1. ZrHf3C4 (space group Pm-3m): DFT (r2SCAN) shear modulus G 189 GPa, Young's modulus 449 GPa
2. Li5C18As (space group P-6m2): a learned potential, on a structure that the potential relaxed and DFT didn't volume of the MLFF-optimized structure without DFT optimization 9.97 Å3/atom, formation energy from a machine-learning potential on its own relaxed structure without DFT relaxation -0.111 eV atom⁻¹, machine-learned force field energy above the hull of competing phases (MLFF-optimised geometry, not optimised by DFT) 50 meV per atom
3. BiTl (space group P21/m), spin-orbit: if heavy: Eliashberg theory (on r2SCAN's linear response, with PBEsol's spin-orbit correction) T_c (isotropic Migdal–Eliashberg) 5.3 K, superconducting transition temperature from anisotropic Eliashberg theory in r2SCAN, including any correction for spin-orbit coupling 5.5 K, electron-phonon interaction constant λ 1.94, logarithmic average phonon frequency ω_log in r2SCAN, including any spin-orbit correction 3.1 meV, electronic heat capacity coefficient calculated with r2SCAN, after any correction for spin-orbit interaction 5.73 mJ/(mol K²), clean-limit London penetration depth (r2SCAN, with any spin-orbit correction) 90 nm
4. ZnBe4SiC4 (space group P-4m2): r2SCAN with the coupling to phonons electronic specific heat coefficient γ calculated with r2SCAN 13.88 mJ/(mol K²)
5. AlKTe2 (space group I4/mcm): r2SCAN+rVV10 magnetization M 0.00 μB/atom
6. Sn2PbPo2Te (space group I4/mmm): r2SCAN+rVV10 bulk modulus B_0 45 GPa
7. Nb4C3O2 (space group R-3m): DFT (r2SCAN) magnetization M 0.00 μB/atom
8. W3Zn2O8 (space group P213), temperature: 300, grain: 50: Boltzmann equation in PET-MAD, on a structure that the potential relaxed and DFT didn't mean lattice thermal conductivity κ_L at 300 K (BTE, machine learning potential) 7.41 W m⁻¹ K⁻¹, lattice thermal conductivity along the most conductive direction at 300 K from the Boltzmann transport equation with a machine-learned potential 7.41 W m⁻¹ K⁻¹, lattice thermal conductivity along the least conductive direction at 300 K (BTE, machine-learned potential) 7.41 W m⁻¹ K⁻¹, orientation-averaged phonon thermal conductivity at 300 K excluding phonon-isotope scattering (BTE with MLIP force constants) 7.46 W m⁻¹ K⁻¹, average phonon linewidth-to-frequency ratio at 300 K from the Boltzmann transport equation with a machine-learned interatomic potential 1.61 %, relative coherence contribution to the lattice thermal conductivity at 300 K (BTE, machine-learned potential) 4.14 %
9. MgSi10C10 (space group P3m1), temperature: 300: DFT (r2SCAN) phonon thermal conductivity along the c axis at 300 K from r2SCAN Boltzmann transport calculations 51.15 W m⁻¹ K⁻¹
10. ZnHg2Cs2GeTe6 (space group C2/c), temperature: 300: Boltzmann equation in PET-MAD, on a structure that the potential relaxed and DFT didn't mean lattice thermal conductivity κ_L at 300 K (BTE, machine learning potential) 0.29 W m⁻¹ K⁻¹, lattice thermal conductivity along the most conductive direction at 300 K from the Boltzmann transport equation with a machine-learned potential 0.34 W m⁻¹ K⁻¹, lattice thermal conductivity along the least conductive direction at 300 K (BTE, machine-learned potential) 0.22 W m⁻¹ K⁻¹, anisotropy factor κ_lat(max)/κ_lat(min) at T = 300 K from the BTE with MLIP force constants 1.54, orientation-averaged phonon thermal conductivity at 300 K excluding phonon-isotope scattering (BTE with MLIP force constants) 0.30 W m⁻¹ K⁻¹, average phonon linewidth-to-frequency ratio at 300 K from the Boltzmann transport equation with a machine-learned interatomic potential 5.60 %
11. W6MnO12 (space group R-3): r2SCANh maximum atomic magnetic moment μ_max 4.19 Bohr magnetons, magnetic polarization J 0.00 T, lowest energy among non-FM spin configurations, referenced to FM -2 meV per magnetic atom
12. TiScSbO6 (space group P312): DFT (r2SCAN) average volume per atom 11.4 Å3/atom
13. Sc2O2Te (space group P-3m1), (01-11) surface: DFT (r2SCAN) workfunction 3.86 eV
14. ThTeSe2 (space group Pm): hybrid DFT (HSE06) calculated smallest valence-to-conduction band separation at the same k-point 1.35 eV, calculated energy gap including spin-orbit interaction 1.16 eV
15. Sc5TiB8O2 (space group P2/m): DFT (r2SCAN) ΔH_f -1.54 eV atom⁻¹
16. Sr3TeO6 (strontium orthotellurate) (space group I41/a), temperature: 300: Boltzmann equation in r2SCAN mean κ_lat at T = 300 K obtained by solving the phonon Boltzmann equation with r2SCAN force constants 0.76 W m⁻¹ K⁻¹, lattice contribution to the thermal conductivity along the least conducting axis at 300 K, calculated by solving the BTE with the r²SCAN functional 0.66 W m⁻¹ K⁻¹, max-to-min anisotropy ratio of the phonon thermal conductivity at 300 K from r²SCAN BTE calculations 1.23, r2SCAN average phonon linewidth-to-frequency ratio at 300 K 6.8 %, wave-like tunneling fraction of the lattice thermal conductivity at 300 K calculated with r2SCAN 71 %
17. Ba3GeO (space group Pm-3m): r2SCAN+rVV10 average volume per atom 30.6 Å3/atom
18. La2BaTe4 (space group Fd-3m), (311) surface: DFT (r2SCAN) ionization potential 4.46 eV
19. Tl4Si2Te5Se (space group P-1): r2SCAN+rVV10 average volume per atom 31.8 Å3/atom
20. Ga2As2Te5 (space group P-3m1): hybrid DFT (HSE06) calculated VBM–CBM gap 0.65 eV
21. LiMg3PtAg3 (space group R-3m): r2SCAN+rVV10 bulk modulus B_0 82 GPa
22. SiBC2 (space group F-43m): GW (G0W0 from r2SCAN) calculated VBM–CBM gap 3.45 eV
23. AlGaSb2 (space group I-42d): hybrid DFT (HSE06) calculated VBM–CBM gap 1.43 eV
24. RuFeTi2 (space group Fm-3m): DFT (r2SCAN) bulk modulus B_0 216 GPa